Simulation summary

r2SCAN+rVV10 gives the band of the antisymmetric Hf-Cl stretch of Cl bonded to Hf (mixed with the torsion of OH bonded to Si; one mode per cell) at the reacting site before the step O-HfCl3* + N2H4 → O-HfCl2(NHNH2)* + HCl (earlier: HfCl4 binds at O-H and loses Cl as HCl) on α-cristobalite SiO2(101) with 4.9 single silanols per nm² (1.6 nm² cell) (remark: not checked against measurements; less sure, as it couples to atoms that were held) an infrared intensity I⊥ (per cell, field perpendicular to the surface plane) of 3.8 km/mol.
PBEsol predicts that the band of the Si-H stretch of SiH bonded to Ge and two Si (one mode per cell) at the reacting site after the step H* + H* → H2(g) (at two bonded surface atoms (Ge-H and Ge-H)) on H-covered Si(110) (1.3 nm² cell) (remark: not checked against measurements; the product may have lower forms; rough, from few k-points) has an IIR per cell (in-plane, x + y) of 60 km/mol.